DFT results

crystal	system	functional	remark	C$_Q$(⁹¹Zr) [MHz]
baddeleyite (zirconium dioxide)	substitutional Ta on the Zr site next to a H interstitial defect, charge -1, spin 1/2, about C1 symmetry, nucleus: Zr with 7 O at 2.07 to 2.26 Å, 3.53 Å from the atom with the most spin	DD-PBE0 on HSE06 geometries	not checked against measurements	-18.9